Zintl phase NaIn
functional: PBE
electronic DOS in a window of about ±0.2 eV centered on the Fermi energy: 0.270 states/eV per atom
average vF: 7.446 10⁵ m/s

rhombohedral Ga4C (space group R-3m), -1% biaxial strain in the (0001) plane
functional: PBE
electronic DOS in a window of about ±0.4 eV centered on the Fermi energy: 0.279 states/eV per atom
strain-induced change in total energy: 1.341 meV/atom
average of the two in-plane principal stresses (tension taken as positive): -0.978 GPa

HfWTa2Si4 (space group Pm)
functional: LAK
computed electronic band gap: 0.00 eV

gamma-Fe
functional: r2SCAN
remark: not the ground state
electronic DOS in a window of about ±0.2 eV centered on the Fermi energy: 0.812 states/eV per atom
average vF: 4.364 10⁵ m/s
spin polarization near EF: -68.31 %
largest local magnetic moment (spin contribution): 2.876 Bohr magnetons
experiment: ordered moment = 0.7 μB (γ, for Fe, neutron diffraction)